crystal, case, method, remark, result
free-standing 2H-MoS₂ ML with Re at one Mo site and an H atom adsorbed beside it, -, rev-vdW-DF2, not checked against measurements, "formation energy when neutral (from hcp Re, H2 gas and bcc Mo) 2.65 eV"
the gas-phase reaction Zn(acac)2(NHMe2) → Zn(acac)2 + HNMe2, acac: acetylacetonato, CCSD(T)//PBE0-D3(BJ), not checked against measurements, bond dissociation enthalpy at 298 K 61.8 kJ/mol
amorphous InGaZnO4 (cooled at 3 K/ps), "H atom (neighbours Zn at 1.67 Å (which has 4 O), Zn at 1.71 Å (3 O); nearest O at 2.26 and 2.35 Å) with the most spin in its sphere at interstitial H (charge 0; as H on metal; nearest metals Zn at 1.7 Å, Zn at 1.7 Å, Ga at 2.8 Å, In at 3.1 Å and In at 3.2 Å)", HSE06 on r²SCAN geometries, a learned potential made the glass; the structure isn't a minimum in HSE06; this form is never the stable one in HSE06, net s spin on the atom (in its PAW sphere) 0.200 electrons
H_i at the tetragonal WSi₂(110)/Ta-terminated WC-type TaN(0001) coincidence-lattice interface, "solute coverage 1 atom per 0.71 nm², 4:9 coincidence cell, 0.2° rotation, TaN strained 3.1% and 2.3%", r²SCAN, "this method missed its lab check; an idealized interface, with no sites tried inside the TaN; the host has moments that may be an artifact; the conductor would break within itself first", Rice-Wang change in the work of separation per solute atom (negative if embrittling) (solute on the WSi2 fracture surface) -0.59 eV; change in the work of separation per area (solute on the WSi2 fracture surface) -0.13 J/m²
B2* → 2 B* on Rh(211), -, optB88-vdW//rev-vdW-DF2, the same calculation in rev-vdW-DF2 missed its lab check, activation barrier from the adsorbed reactant 0.43 eV
amorphous In-Ga-Zn oxide (In:Ga:Zn = 2:2:1), "In atom (neighbours O at 2.11, 2.15, 2.16, 2.18 and 2.18 Å; nearest metal Ga at 3.06 Å), defect-free, quenched sample 2", r²SCAN ΔSCF, not checked against measurements; a learned potential made the glass, core-level In 3d binding-energy shift (relative to its element's mean in the defect-free film) 0.36 eV
"Si(100)-(2×1), with one H on each dimer atom", "etch step (*Si)2(*SiH)SiH + H2O(g) + H2O(g) → (*Si)2(*SiH)Si(OH) + H2(g) + H2O(g) (H2O replacing H, with a second H2O as the proton's relay), 1.18 nm² cell", RPBE//r²SCAN+rVV10, not checked against measurements, "co-adsorption energy of both molecules before reaction (negative if bound) 0.13 eV; reaction energy (from the separated reactants to the separated products) -0.39 eV; reaction energy (from the separated reactants to the adsorbed products, before desorption) -0.33 eV; desorption energy of both gaseous products -0.06 eV"
PhEt adsorbed on Ru(10-15), PhEt: ethylbenzene, r²SCAN+rVV10//rev-vdW-DF2, the same calculation in rev-vdW-DF2 missed its lab check, adsorption energy (negative if bound) -3.17 eV; formation energy (against CH4(g) and H2(g)) 5.41 eV